LAK on r2SCAN geometries predicts that F-43m InSb containing 2.3×10²⁰ cm⁻³ of S_Sb defects (1.56% of Sb sites) (non-SOC calculation, ordered array of charge-neutral dopants, undoped r2SCAN+rVV10 cell parameters) (remark: not checked against measurements) has a calculated host E_g without dopants of 0.346 eV.

TASK on r2SCAN geometries predicts that BP (F-43m) with Ge on 3.12% of the P sites (1.3×10²¹ cm⁻³) (periodic array of neutral dopants, at the undoped r2SCAN lattice, no spin-orbit coupling) (remark: not checked against measurements) has a calculated host E_g without dopants of 1.481 eV.

TASK on r2SCAN geometries gives Pmc21 MgZnO2 doped with 2.6×10^21 cm^-3 Si on Zn sites (12.5% substitution) (ordered alloy, neutral dopants (periodic supercell), pristine r2SCAN lattice, site symmetry C_s, spin-orbit coupling excluded) (remark: not checked against measurements) a calculated host E_g without dopants of 3.776 eV.

LAK on r2SCAN geometries gives F-43m AlP containing 3.8×10²⁰ cm⁻³ of Ge_Al defects (1.56% of Al sites) (periodic charge-neutral doping, pristine r2SCAN lattice constants, SOC not included) (remark: not checked against measurements) a calculated host E_g without dopants of 2.398 eV.